| Compound | Space group | Functional | Result |
|---|---|---|---|
| SrCrTeF | P4/nmm | r2SCAN | heat of formation -2.12 eV per atom |
| MgIr | Pm-3m, No. 221 | r2SCAN | ρ 12.19 g/cm3; crystal binding energy relative to isolated atoms 4.71 eV per atom; density of states at the Fermi energy 0.75 per eV per atom |
| BaCoTeO6 | P6_322, No. 182 | r2SCAN+U | calculated direct band gap 1.93 eV |
| NaAl3Sb2Se2 | P-4m2, No. 115 | HSE06 | calculated direct band gap 1.51 eV |